Zn vacancy in Ag2CdZn3Ga2S8 (P1) (site 1a at 0.49 0.83 0.76) was studied in hybrid DFT (HSE06) (remark: further charges may be stable), where its (+2/0) CTL above the VBM equals 0.43 eV, its (+2/0) CTL below the CBM equals 2.23 eV, its (0/−1) CTL above the VBM equals 0.77 eV, its (0/−1) CTL below the CBM equals 1.89 eV, its (−1/−2) CTL above the VBM equals 0.78 eV and its (−1/−2) CTL below the CBM equals 1.89 eV.
the tetragonal NiPt (112) surface (#141) (outermost layer NiPt, subsurface NiPt) was studied in DFT (r2SCAN), where its local magnetic moment of the topmost Pt atoms equals 0.36 μB and its local magnetic moment of the topmost Ni atoms equals 1.05 μB.
A Mg_Y center in orthorhombic YBO2Se (#36) (in the growth that favours it most) was studied in r2SCAN with HSE06 band edges (remark: further charges may be stable), where its formation energy with the Fermi level at midgap equals 1.16 eV.
Within DFT (r2SCAN), the orthorhombic Y2Pd (010) surface (#62) (outermost layer Y2Pd, subsurface Y2Pd) is found to have a mean tensile surface stress (τ11 + τ22)/2 of 0.4 N/m.
Within r2SCAN+rVV10 with HSE06 band edges, a V_P center in orthorhombic Nb2PS10 (#18) (in the growth that favours it most) (remark: further charges may be stable) is found to have a formation energy with the Fermi level at midgap of 1.70 eV.
Within r2SCAN+rVV10 with HSE06 band edges, Sb vacancy in Sb2Te3 (C2/m) (site 4i at 0.02 0 0.29, in the growth that favours it most) is found to have a defect formation energy at the valence band maximum (q = +1) of 0.33 eV, a defect formation energy at the valence band maximum (q = 0) of 0.69 eV, a defect formation energy at the valence band maximum (q = -1) of 0.70 eV and a defect formation energy at the valence band maximum (q = -3) of 1.12 eV.
Within r2SCAN+rVV10, Mn3VTe8 (R-3m) is found to have a net magnetization of 0.9 μB per atom.
the tetragonal BaZnSbF (102) surface (#129) (outermost layer ZnF, subsurface Sb) was studied in DFT (r2SCAN), where its work function φ equals 3.3 eV.
A Co_In center in monoclinic In2Te2Se (#9) (site 4a at 0.05 0.26 0.51) was studied in r2SCAN+rVV10 with HSE06 band edges, where its (0/−1) CTL above the VBM equals 0.35 eV and its (0/−1) CTL below the CBM equals 1.33 eV.
A N_O center in K2NiF4-type Ca2GeO4 (#139) (site 4c at 0 0.5 0) was studied in r2SCAN with HSE06 band edges (remark: further charges may be stable), where its (+3/+2) CTL above the VBM equals 0.53 eV, its (+3/+2) CTL below the CBM equals 4.55 eV, its (+2/0) CTL above the VBM equals 1.35 eV, its (+2/0) CTL below the CBM equals 3.73 eV, its (0/−1) CTL above the VBM equals 2.02 eV and its (0/−1) CTL below the CBM equals 3.06 eV.
Within DFT (r2SCAN), the (001) surface of DyAgSe2 (P212121) (ending in Se over DyAg, Se and Se) is found to have a surface energy γ of 0.5 J/m^2.
Experiment gives WO3 (P21/c) an electron affinity of 6.4 eV. Within hybrid DFT (HSE06), the (111) surface of WO3 (P4/nmm) (ending in half a plane of O over W, from the bulk band edges) is found to have an electron affinity (EA) of 7.3 eV.
Within DFT (r2SCAN), a random alloy of Cu2Cd0.25Mn0.75SiSe4 (Pmn21) is found to have an average sphere-integrated spin moment magnitude per Mn atom of 4.27 μB.
Calcium vacancy diffusion in monoclinic Ca3WO6 (#14) (ion charge: 2, path: the easiest that leads in all three directions) was studied in r2SCAN on a learned potential's paths, where its migration barrier Em for 3D percolation equals 1.16 eV.
the monoclinic SmCuS2 (102) surface (#14) (outermost layer Cu, subsurface Sm) was studied in DFT (r2SCAN) (remark: 4f levels left out), where its mean tensile surface stress (τ11 + τ22)/2 equals 0.3 N/m.
the cubic Au4Al (111) surface (#198) (outermost layer 3 Au, subsurface 3 Au and Al) was studied in DFT (r2SCAN), where its work function φ equals 5.0 eV.
The (001) surface of Sc6AsS4 (Cmcm) (ending in half a plane of Sc over S and Sc) was studied in DFT (r2SCAN), where its mean tensile surface stress (τ11 + τ22)/2 equals -0.1 N/m.
The Ti_Mg–H_i pair in periclase (MgO) was studied in hybrid DFT (HSE06), where its E_bind for Ti_Mg (q = +2) + H_i (q = +1) -> (Ti_Mg–H_i) (q = +3) (isolated defects minus complex) equals -0.71 eV, its E_bind for Ti_Mg (q = +1) + H_i (q = +1) -> (Ti_Mg–H_i) (q = +2) (isolated defects minus complex) equals -0.34 eV, its E_bind for Ti_Mg (q = 0) + H_i (q = +1) -> (Ti_Mg–H_i) (q = +1) (isolated defects minus complex) equals 0.91 eV, its E_bind for Ti_Mg (q = +1) + H_i (q = -1) -> (Ti_Mg–H_i) (q = 0) (isolated defects minus complex) equals 1.59 eV and its E_bind for Ti_Mg (q = 0) + H_i (q = -1) -> (Ti_Mg–H_i) (q = -1) (isolated defects minus complex) equals 0.96 eV.
One tantalum and one tellurium atom with their lattice sites swapped in tetragonal Ta2Te (#129) (charge: 0) was studied in r2SCAN+rVV10, where its energy required to interchange two atoms on nearby lattice sites equals 3.69 eV.
the orthorhombic Sn2Se3 (101) surface (#62) (outermost layer Sn, subsurface half a layer of Se and Se, from the bulk band edges) was studied in hybrid DFT (HSE06), where its ionisation energy equals 4.9 eV.
Within hybrid DFT (HSE06), the C_Si–V_O pair in α-quartz SiO2 (remark: C_Si–v_O(0) may not be converged; C_Si–v_O(0) has rearranged away from the named sites) is found to have a total spin moment for q = 0 of 0 μB.
A Mg_Sr center in trigonal SrMg2S3 (#164) (in the growth that favours it most) was studied in r2SCAN with HSE06 band edges, where its formation energy with the Fermi level at midgap equals -0.01 eV.
Within hybrid DFT (HSE06), the tetragonal Al2SbP (110) surface (#122) (outermost layer Al, subsurface SbP, from the bulk band edges) is found to have an electron affinity (EA) of 3.8 eV.
A Mo_V center in scheelite LuVO4 was studied in r2SCAN with HSE06 band edges (remark: further charges may be stable; Its formation energy is below zero at every Fermi level, so either the crystal takes up this defect in bulk, or a competing phase that would limit it isn't listed), where its zero-phonon line (ZPL) for hole capture at q = 0 equals 3.27 eV, its E_rel (h⁺ capture at q = 0) equals 0.80 eV, its average phonon energy for hole capture in charge state 0 equals 87 meV, its lower bound on the Huang–Rhys factor S for hole capture in charge state 0 equals 9.1, its classical nonradiative hole-trapping barrier (defect charge 0 before capture) equals 1.92 eV and its Eem (radiative h⁺ capture, initial charge 0) equals 2.48 eV.
the tetragonal Sr2Cu2CoO2S2 (101) surface (#139) (outermost layer half a layer of Sr, subsurface Cu, from the bulk band edges) was studied in DFT (r2SCAN), where its electron affinity (EA) equals 2.2 eV.
the monoclinic Nb2Te3 (40-1) surface (#12) (outermost layer Te, subsurface Nb, Te, Te and Nb and, on the other side, outermost layer Te, subsurface Te, Nb, Te and Nb) was studied in r2SCAN+rVV10, where its γ_avg equals 0.55 J/m^2 and its azimuthally averaged mean surface stress (tensile > 0) equals 1.0 N/m.
Within r2SCAN+rVV10, the CdI2-type GeI2 (10-11) surface (#164) (outermost layer I, subsurface Ge) is found to have a mean tensile surface stress (τ11 + τ22)/2 of 0.1 N/m.
Ge on Al's site next to interstitial N in wurtzite AlN (P63mc) was studied in hybrid DFT (HSE06), where its (+2/+1) CTL above the VBM equals 1.35 eV, its (+2/+1) CTL below the CBM equals 4.25 eV, its (+1/0) CTL above the VBM equals 1.91 eV, its (+1/0) CTL below the CBM equals 3.68 eV, its (0/−2) CTL above the VBM equals 4.53 eV and its (0/−2) CTL below the CBM equals 1.07 eV.
A Mg_Al center in orthorhombic ZnGaAlO4 (#74) (in the growth that favours it most) was studied in r2SCAN with HSE06 band edges (remark: further charges may be stable), where its formation energy with the Fermi level at midgap equals 0.23 eV.
the triclinic PdScF6 (10-1) surface (#2) (outermost layer F, subsurface 2 F, from the bulk band edges) was studied in DFT (r2SCAN), where its ionisation energy equals 8.1 eV.
In on Sn's site in Sn2O(CN2) (Pccn) (in equilibrium with the phases into which the crystal would decompose) was studied in r2SCAN with HSE06 band edges (remark: further charges may be stable), where its defect formation energy at the valence band maximum (q = +1) equals 0.93 eV, its defect formation energy at the valence band maximum (q = 0) equals 0.90 eV and its defect formation energy at the valence band maximum (q = -1) equals 1.40 eV.
Within DFT (r2SCAN), the hexagonal ErPdSn (0001) surface (#189) (outermost layer Pd2Sn3, subsurface Er3Pd) is found to have a work function φ of 4.7 eV.